O_i point defect near the interface of a-Al2O3 on a-SiO2, depth of 5.5 Å in amorphous Al2O3 from interface 2, 1 O neighbor(s) in charge state +2, 2 Al neighbor(s) in charge state -2 by r2SCAN (remark: one site in one model; a metastable level in HSE06; the defect moves or rebonds away from this site; not converged with the cell's size; its depth differs with its charge; the same calculation in HSE06 missed its lab check) => transition level above valence band of amorphous Al2O3 (-1/-2) 1.10 eV